Computed values

crystal; symmetry; system; functional; shear elastic modulus [GPa]; modulus of elasticity in tension [GPa]
Cs2AgInCl6 double perovskite; No. 225; -; r²SCAN; 12; 32
hexagonal MgAuCd; No. 189; -; r²SCAN; 24; 65
hexagonal EuCuP; No. 194; -; r²SCAN; 57; 137
K2HgO2; I4/mmm; -; r²SCAN; 16; 41
tetragonal Rb2LaNb2O7Cl; No. 123; -; r²SCAN; 31; 80
tetragonal TlHgF2; No. 129; -; r2SCAN+rVV10; 14; 35
NaInTe2; Ibam; -; r2SCAN+rVV10; 8.8; 23.4
hexagonal KAuSb; No. 194; -; r²SCAN; 14; 36
cubic LiTaN2; No. 227; -; r²SCAN; 124.7; 303
rhombohedral TiTaN2; No. 166; -; r²SCAN; 165; 422
ZrBe2; P6/mmm; -; r²SCAN; 100; 237
rhombohedral Ti3W2Mo4C9; No. 166; -; r²SCAN; 242.5; 587
monoclinic AuO; No. 14; -; r²SCAN; 28; 76
CsTaO2Br2; P-62m; -; r2SCAN+rVV10; 17; 42
orthorhombic BeB2O4; No. 45; -; r2SCAN+rVV10; 30; 76
monoclinic KNaBe2F6; No. 4; -; r²SCAN; 14; 36.2
trigonal Eu2ScP2Cl; No. 164; -; r²SCAN; 35.6; 87
MoBe; Cmcm; -; r²SCAN; 167; 401
rhombohedral Hf3Co7Be2; No. 166; -; PBE; 86; 222
tetragonal ordered Zr0.2Ti0.8Be; No. 123; -; r²SCAN; 80; 198
spinel CuCo2O4; -; -; PBE; 52; 145
Ni3(BO3)2 kotoite; -; -; r2SCAN+U; 82.7; 213
Sc3MgAu2In3; P-62m; no spin; r²SCAN; 43; 110
tetragonal Ta2FeB2; No. 127; -; r²SCAN; 183; 448